Relaxed structures from a DFT study of Ga at the Σ17 (410)[001] symmetric tilt grain boundary in fcc Cu

They can include metastable forms and reference structures, such as a clean host or a free molecule. Learned potentials proposed many of the starting structures, and made any amorphous part.

A slab (Cu161Ga), relaxed in r2SCAN with the first 27 atoms held:
162
Lattice="5.3635 -7.3714 0 5.3635 7.3714 0 0 0 35.94" pbc="T T F"
Cu 3.577 -2.036 16.774
Cu 7.152 -2.036 16.774
Cu 5.364 5.335 16.774
Cu 1.789 -0.191 17.088
Cu 5.364 -0.191 17.088
Cu 8.94 -0.191 17.088
Cu 5.364 -5.777 17.466
Cu 3.577 1.594 17.466
Cu 7.152 1.594 17.466
Cu 3.577 -4.198 18.611
Cu 7.152 -4.198 18.611
Cu 1.789 -2.352 18.621
Cu 5.364 -2.352 18.621
Cu 8.94 -2.352 18.621
Cu 3.577 -0.542 18.62
Cu 7.152 -0.542 18.62
Cu 5.364 3.173 18.611
Cu 5.364 6.829 18.62
Cu 5.364 -5.769 19.77
Cu 3.577 1.602 19.77
Cu 7.152 1.602 19.77
Cu 1.789 -0.186 20.148
Cu 5.364 -0.186 20.148
Cu 8.94 -0.186 20.148
Cu 3.577 -2.028 20.471
Cu 7.152 -2.028 20.471
Cu 5.364 5.343 20.471
Cu 5.375 -6.651 6.475
Cu 3.586 0.721 6.475
Cu 7.162 0.721 6.475
Cu 1.799 2.409 6.862
Cu 5.375 2.409 6.862
Cu 8.95 2.409 6.862
Cu 5.374 -3.243 7.257
Cu 3.586 4.128 7.257
Cu 7.162 4.129 7.257
Cu 3.587 -1.517 7.619
Cu 7.162 -1.517 7.619
Cu 5.375 5.854 7.619
Cu 1.798 0.188 8.034
Cu 5.374 0.189 8.033
Cu 8.95 0.188 8.034
Cu 5.374 -5.395 8.532
Cu 3.586 1.977 8.532
Cu 7.162 1.977 8.531
Cu 3.586 -3.641 8.948
Cu 7.162 -3.641 8.949
Cu 5.375 3.73 8.949
Cu 1.8 -1.917 9.368
Cu 5.375 -1.916 9.368
Cu 8.951 -1.917 9.368
Cu 3.587 -0.196 9.807
Cu 7.162 -0.196 9.807
Cu 5.374 7.176 9.807
Cu 1.798 1.533 10.246
Cu 5.374 1.533 10.246
Cu 8.95 1.533 10.246
Cu 5.374 -4.101 10.68
Cu 3.587 3.269 10.68
Cu 7.162 3.269 10.68
Cu 3.586 -2.37 11.111
Cu 7.162 -2.369 11.111
Cu 5.374 5.002 11.111
Cu 1.797 -0.636 11.545
Cu 5.372 -0.636 11.545
Cu 8.948 -0.636 11.544
Cu 5.371 -6.27 11.991
Cu 3.583 1.101 11.991
Cu 7.159 1.101 11.991
Cu 3.583 -4.54 12.422
Cu 7.159 -4.54 12.422
Cu 5.371 2.831 12.422
Cu 5.369 -2.812 12.843
Cu 3.582 4.559 12.843
Cu 7.157 4.559 12.843
Cu 3.581 -1.081 13.274
Cu 7.156 -1.081 13.274
Cu 5.369 6.291 13.274
Cu 1.792 0.663 13.717
Cu 5.368 0.662 13.717
Cu 8.944 0.663 13.717
Cu 5.368 -4.96 14.173
Cu 3.579 2.412 14.173
Cu 7.156 2.412 14.173
Cu 3.579 -3.24 14.591
Cu 7.154 -3.24 14.591
Cu 5.367 4.131 14.591
Cu 1.791 -1.538 15.007
Cu 5.367 -1.538 15.008
Cu 8.942 -1.538 15.007
Cu 5.366 -7.165 15.417
Cu 3.578 0.206 15.417
Cu 7.154 0.206 15.417
Cu 1.79 2.018 15.879
Cu 5.366 2.017 15.877
Cu 8.941 2.018 15.879
Cu 5.365 -3.648 16.421
Cu 3.577 3.723 16.42
Cu 7.153 3.723 16.42
Cu 5.365 -3.642 20.826
Cu 3.577 3.729 20.821
Cu 7.153 3.729 20.821
Cu 1.789 2.024 21.357
Cu 5.365 2.025 21.357
Cu 8.942 2.024 21.357
Cu 5.365 -7.158 21.819
Cu 3.575 0.213 21.821
Cu 7.155 0.214 21.822
Cu 1.788 -1.531 22.235
Cu 5.366 -1.531 22.231
Cu 8.942 -1.53 22.234
Cu 3.575 -3.234 22.646
Cu 7.156 -3.234 22.647
Cu 5.364 4.139 22.647
Cu 5.366 -4.955 23.067
Cu 3.578 2.419 23.064
Cu 7.152 2.419 23.063
Cu 1.79 0.671 23.519
Cu 5.366 0.667 23.511
Cu 8.943 0.671 23.519
Cu 3.579 -1.075 23.969
Cu 7.155 -1.075 23.969
Cu 5.368 6.301 23.971
Cu 5.367 -2.803 24.391
Cu 3.583 4.566 24.4
Cu 7.154 4.567 24.399
Cu 3.577 -4.526 24.812
Cu 7.159 -4.526 24.812
Cu 5.37 2.843 24.811
Cu 3.586 1.116 25.241
Cu 7.153 1.114 25.24
Cu 5.368 -6.254 25.254
Cu 1.799 -0.63 25.696
Cu 5.371 -0.63 25.692
Cu 8.943 -0.631 25.695
Cu 3.585 -2.367 26.14
Cu 7.157 -2.367 26.139
Cu 5.37 5.001 26.137
Cu 5.371 -4.076 26.556
Cu 3.58 3.291 26.572
Cu 7.162 3.292 26.572
Cu 1.797 1.571 26.974
Cu 5.371 1.572 26.977
Cu 8.944 1.571 26.972
Cu 3.582 -0.18 27.4
Cu 7.162 -0.178 27.4
Cu 5.372 7.177 27.39
Cu 1.799 -1.974 27.907
Cu 5.373 -1.959 27.903
Cu 8.941 -1.969 27.903
Cu 3.588 -3.672 28.337
Cu 7.158 -3.671 28.337
Cu 5.368 3.693 28.318
Cu 3.589 1.969 28.68
Cu 7.151 1.973 28.68
Ga 5.374 -5.357 28.815
Cu 1.787 0.259 29.08
Cu 5.372 0.26 29.069
Cu 8.956 0.263 29.08
Cu 3.58 -1.416 29.464
Cu 7.165 -1.415 29.464
Cu 5.369 5.926 29.458

A slab (Cu161Ga), relaxed in r2SCAN with the first 27 atoms held:
162
Lattice="5.3635 -7.3714 0 5.3635 7.3714 0 0 0 35.94" pbc="T T F"
Cu 3.577 -2.036 16.774
Cu 7.152 -2.036 16.774
Cu 5.364 5.335 16.774
Cu 1.789 -0.191 17.088
Cu 5.364 -0.191 17.088
Cu 8.94 -0.191 17.088
Cu 5.364 -5.777 17.466
Cu 3.577 1.594 17.466
Cu 7.152 1.594 17.466
Cu 3.577 -4.198 18.611
Cu 7.152 -4.198 18.611
Cu 1.789 -2.352 18.621
Cu 5.364 -2.352 18.621
Cu 8.94 -2.352 18.621
Cu 3.577 -0.542 18.62
Cu 7.152 -0.542 18.62
Cu 5.364 3.173 18.611
Cu 5.364 6.829 18.62
Cu 5.364 -5.769 19.77
Cu 3.577 1.602 19.77
Cu 7.152 1.602 19.77
Cu 1.789 -0.186 20.148
Cu 5.364 -0.186 20.148
Cu 8.94 -0.186 20.148
Cu 3.577 -2.028 20.471
Cu 7.152 -2.028 20.471
Cu 5.364 5.343 20.471
Cu 5.381 -6.636 6.465
Cu 3.58 0.737 6.466
Cu 7.167 0.758 6.451
Cu 1.798 2.417 6.853
Cu 5.375 2.424 6.855
Cu 8.955 2.426 6.854
Cu 5.363 -3.238 7.244
Cu 3.599 4.13 7.243
Cu 7.164 4.13 7.247
Ga 7.167 -1.517 7.458
Cu 3.573 -1.508 7.613
Cu 5.388 5.862 7.613
Cu 1.798 0.201 8.033
Cu 5.372 0.193 8.017
Cu 8.957 0.197 8.019
Cu 5.372 -5.391 8.529
Cu 3.592 1.978 8.528
Cu 7.165 1.987 8.532
Cu 3.587 -3.636 8.947
Cu 7.162 -3.645 8.948
Cu 5.376 3.735 8.947
Cu 1.8 -1.914 9.366
Cu 5.373 -1.912 9.372
Cu 8.954 -1.912 9.371
Cu 3.588 -0.194 9.805
Cu 7.162 -0.196 9.809
Cu 5.373 7.179 9.806
Cu 1.799 1.533 10.243
Cu 5.378 1.529 10.239
Cu 8.945 1.528 10.241
Cu 5.37 -4.103 10.674
Cu 3.589 3.27 10.675
Cu 7.162 3.272 10.68
Cu 3.583 -2.368 11.114
Cu 7.16 -2.369 11.105
Cu 5.377 5.004 11.114
Cu 1.797 -0.635 11.544
Cu 5.369 -0.634 11.549
Cu 8.949 -0.634 11.549
Cu 5.372 -6.268 11.989
Cu 3.583 1.104 11.989
Cu 7.158 1.101 11.993
Cu 3.582 -4.54 12.418
Cu 7.159 -4.538 12.419
Cu 5.37 2.83 12.417
Cu 5.37 -2.811 12.84
Cu 3.582 4.559 12.839
Cu 7.157 4.559 12.846
Cu 3.58 -1.078 13.274
Cu 7.158 -1.081 13.27
Cu 5.37 6.293 13.274
Cu 1.792 0.665 13.716
Cu 5.367 0.665 13.719
Cu 8.946 0.666 13.718
Cu 5.369 -4.957 14.171
Cu 3.58 2.413 14.171
Cu 7.156 2.414 14.171
Cu 3.581 -3.239 14.588
Cu 7.156 -3.239 14.59
Cu 5.365 4.132 14.589
Cu 1.791 -1.537 15.008
Cu 5.369 -1.537 15.006
Cu 8.942 -1.536 15.006
Cu 5.366 -7.164 15.417
Cu 3.578 0.208 15.417
Cu 7.154 0.208 15.414
Cu 1.79 2.018 15.878
Cu 5.365 2.02 15.88
Cu 8.941 2.02 15.88
Cu 5.365 -3.648 16.421
Cu 3.577 3.723 16.421
Cu 7.152 3.723 16.419
Cu 5.364 -3.642 20.822
Cu 3.577 3.73 20.821
Cu 7.152 3.73 20.823
Cu 1.79 2.025 21.356
Cu 5.365 2.025 21.357
Cu 8.94 2.025 21.356
Cu 5.364 -7.158 21.819
Cu 3.577 0.213 21.819
Cu 7.153 0.213 21.82
Cu 1.789 -1.532 22.236
Cu 5.365 -1.532 22.236
Cu 8.94 -1.532 22.236
Cu 3.577 -3.233 22.649
Cu 7.153 -3.233 22.648
Cu 5.364 4.138 22.649
Cu 5.366 -4.95 23.064
Cu 3.577 2.421 23.064
Cu 7.153 2.421 23.065
Cu 1.791 0.673 23.515
Cu 5.367 0.673 23.515
Cu 8.942 0.674 23.515
Cu 3.58 -1.072 23.967
Cu 7.155 -1.072 23.969
Cu 5.367 6.3 23.968
Cu 5.369 -2.804 24.404
Cu 3.581 4.567 24.404
Cu 7.156 4.567 24.404
Cu 3.582 -4.525 24.816
Cu 7.158 -4.525 24.816
Cu 5.37 2.846 24.817
Cu 5.37 -6.252 25.244
Cu 3.582 1.119 25.244
Cu 7.158 1.119 25.244
Cu 1.795 -0.624 25.692
Cu 5.37 -0.624 25.693
Cu 8.946 -0.624 25.693
Cu 3.582 -2.36 26.141
Cu 7.158 -2.36 26.142
Cu 5.371 5.011 26.141
Cu 5.371 -4.079 26.574
Cu 3.583 3.293 26.574
Cu 7.158 3.292 26.574
Cu 1.794 1.575 26.982
Cu 5.369 1.575 26.982
Cu 8.945 1.575 26.982
Cu 3.582 -0.177 27.399
Cu 7.157 -0.177 27.399
Cu 5.37 7.194 27.399
Cu 1.794 -1.97 27.905
Cu 5.369 -1.97 27.904
Cu 8.945 -1.97 27.905
Cu 3.582 -3.678 28.325
Cu 7.158 -3.678 28.325
Cu 5.37 3.693 28.325
Cu 5.369 -5.402 28.68
Cu 3.582 1.969 28.681
Cu 7.157 1.969 28.681
Cu 1.795 0.256 29.07
Cu 5.37 0.256 29.07
Cu 8.946 0.255 29.069
Cu 3.582 -1.431 29.459
Cu 7.157 -1.431 29.458
Cu 5.37 5.94 29.459
